DFT results

According to r2SCAN+rVV10, a neutral nitrogen vacancy defect (Vac_N) in ZrCrCN [R3m] (28-atom simulation cell, with respect to the elemental phases) (remark: not the ground state; doubtful: it includes the strain energy of another functional's geometry) has a defect formation energy of 2.72 eV.
In experiments on SnCoLi2S4 (Pc), the band gap is 2.42 eV (monoclinic). At the HSE06 hybrid DFT level, SnCoLi2S4 [Pc] shows a calculated widest gap near the Fermi level of 3.027 eV, a calculated gap between filled and empty levels of 3.027 eV and a largest spin moment on one atom of 2.592 μB.
At the r2SCAN+rVV10 level, Ni2La3Ge2 [Immm] shows a volume of 23.4 Å³/atom.
At the DFT-LDA level, a neutral titanium vacancy defect (Va_Ti) in V3Ti [Fm-3m] (periodic cell with 32 atoms) shows a density of states within about 0.4 eV of the Fermi level of 1.683 states/eV per atom.